Simulation summary

compound; symmetry; case; theory; remark; result
MnFeB8; P2/m; +1.5% shear strain between [100] and [010]; PBE; -; computed band gap 0.00 eV
CuVTeSe; Pmm2; -; WC; -; magnetic moment 0.50 μB per atom
Nb3MoS2Se6; P3m1; -; rSCAN; doubtful; density of states within about 0.4 eV of the Fermi level 0.527 states/eV per atom
Al4B4N7Sb; Pmm2; -; r2SCAN+D3(BJ); -; density of states within about 0.4 eV of the Fermi level 0.060 states/eV per atom
Pd4Bi3Sb; P-6m2; -; WC; -; density of states within about 0.2 eV of the Fermi level 0.495 states/eV per atom
ordered ZnSe0.5Te0.5; R-3m; -; PBE; -; "lattice constant a 3.896 Å; lattice constant c 19.65 Å; density 6.504 g/cm³; mean distance to the nearest neighbour 2.745 Å"
MnBi2S2Te2; -; sheet; PBE; -; "lattice constant a 4.139 Å; mean distance to the nearest neighbour 2.831 Å; height between the outermost atoms 10.24 Å"
Sc3Y2AlN6; P3m1; -; PBE; -; hole mass (harmonic mean over directions) 0.494 m_e